First-principles data

Calculations on a neutral Se-on-Te antisite defect in trigonal W₂Se₃Te (P3m1, trigonal) (24 atoms per supercell) with rev-vdW-DF2 yield a computed width of the largest electronic gap close to E_F of 0.854 eV and a computed ε(lowest unoccupied) − ε(highest occupied) of 0.854 eV.
Calculations on orthorhombic W₂MoSi₆ (C222, orthorhombic) with DFT-HSE06 yield a computed width of the largest electronic gap close to E_F of 0.374 eV and a computed ε(lowest unoccupied) − ε(highest occupied) of 0.374 eV.
Calculations on orthorhombic BaPbSn₂O₆ (Amm2, orthorhombic) with PBE+D3 yield a computed width of the largest electronic gap close to E_F of 0.362 eV and a computed ε(lowest unoccupied) − ε(highest occupied) of 0.362 eV.
With DFT-PBEsol, we obtain for a neutral Ti vacancy (site 1 of 2) in HfZrTi2O8 (I-4) (24-atom cell) a computed width of the largest electronic gap close to E_F of 2.458 eV and a computed ε(lowest unoccupied) − ε(highest occupied) of 0.066 eV.